DFT results

At the PBEsol level, chromium interfacial diffusion at the coincidence-lattice interface of Cu(111) against Si$_{3}$N$_{4}$(0001) in its β phase (matched at 9:1 surface cells, rotated by 0°, Si3N4 strained by -0.3% and -0.3%) (remark: the same calculation in r2SCAN missed its lab check; an idealized interface) shows an energy of the substitutional Cr above the most stable state of Cr there of 0.00 eV, an energy of the pair of substitutional Cr and a vacancy on Cu sites above the most stable state of Cr there of 0.75 eV and an energy of the Cr interstitial or interstitialcy above the most stable state of Cr there of 0.44 eV.